formula	system	functional	remark	result
InGaZnO4 in the amorphous phase	O atom (bonded to 2 In and 1 Ga; 3.06 Å from the defect) at an O vacancy holding one H (charge -1; as H on metal; the missing O was bonded to 3 In and 1 Ga; nearest metals In at 1.6 Å, In at 1.8 Å, In at 2.2 Å, Zn at 3.5 Å and Ga at 3.6 Å)	DFT (r2SCAN)	such values missed their lab check; a learned potential made the glass; metals trap two of the electrons, and in HSE06 such forms are almost never as stable as charge +1	nuclear quadrupole coupling constant C_Q of ¹⁷O 4.49 MHz; electric-field-gradient (EFG) asymmetry η 0.42
amorphous In-Ga oxide (In:Ga = 3:1)	O atom (of a hydroxyl; neighbours Ga at 2.03 Å (which has 6 O), In at 2.29 Å (6 O), In at 2.32 Å (4 O); H at 0.966 Å; 0.97 Å from the defect) at interstitial H (charge -1; as a hydroxyl; nearest metals In at 2.6 Å, Ga at 2.6 Å, In at 2.8 Å, In at 2.8 Å and In at 3.1 Å)	DFT (r2SCAN)	such values missed their lab check; a learned potential made the glass; it may ionize in a larger cell; metals trap two of the electrons, and in HSE06 such forms are almost never as stable as charge +1; includes a lasting rearrangement of the glass	nuclear quadrupole coupling constant C_Q of ¹⁷O -6.86 MHz; electric-field-gradient (EFG) asymmetry η 0.22
amorphous In-Ga-Zn oxide (In:Ga:Zn = 2:2:1)	O atom (bonded to 1 Ga and 2 Zn at 1.83 to 1.93 Å), defect-free, quenched sample 7	HSE06 on r²SCAN geometries	such values missed their lab check; a learned potential made the glass	nuclear quadrupole coupling constant C_Q of ¹⁷O 4.84 MHz
In-Ga-Zn oxide (amorphous, 3:1:1 metal atomic ratio)	O atom (bonded to 2 In and 2 Zn; 2.83 Å from the defect) at interstitial H (charge -1; as H on metal; nearest metals In at 1.8 Å, Ga at 1.9 Å, In at 2.8 Å, In at 3.0 Å and In at 3.2 Å)	HSE06 on r²SCAN geometries	such values missed their lab check; a learned potential made the glass; usually not the lowest form at this charge	nuclear quadrupole coupling constant C_Q of ¹⁷O 3.38 MHz